Computed values

| Formula | Space group | Functional | Result |
|---|---|---|---|
| orthorhombic Ag₃In₃Ga₈ | Immm, no. 71 | r2SCAN meta-GGA | unscreened Drude plasma energy 6.01 eV; minimum unscreened plasma energy over polarizations 5.38 eV; lowest plasmon energy ħω_pl 12.56 eV; plasmonic FOM (−Re ε/Im ε) at 633 nm 1.1; α_s (opaque sample) 18 %; visible light transmittance of a 10 nm film 12 % |
| monoclinic K₂Au₂Se₃ | C2/c, no. 15 | r2SCAN+rVV10 | calculated SOC-corrected minimum direct gap 1.75 eV |
| Ni3Rh2 | Immm | r2SCAN meta-GGA | electron occupation of the 3d subshell per nickel atom 8.7; occupied Ni 3d band center relative to the Fermi level -2.30 eV; electron occupation of the 4d subshell per rhodium atom 8.3; occupied Rh 4d band center relative to the Fermi level -3.09 eV |
| Pd9Al2Sb | P4/mmm | r2SCAN meta-GGA | ΔH_f -0.54 eV atom⁻¹ |